First-principles data

Task: estimate the r²SCAN+rVV10 result for a shorted capacitor of polar (Pca21) Hf0.5Zr0.5O2 (001) between Ti-ended TiN(111) electrodes (8 cation planes thick, ordered alloy, rock-salt TiN strained to fit the film, abrupt single-domain model, polarization counted from cubic fluorite, polarized from bottom to top, with one added H atom in the bottom electrode, one per 79 Å², neutral cell) (remark: not checked against measurements; the film became distorted at an interface).
Answer: post-relaxation distance from the extra H to its nearest Ti 1.74 Å and post-relaxation distance from the extra H to its nearest N 1.91 Å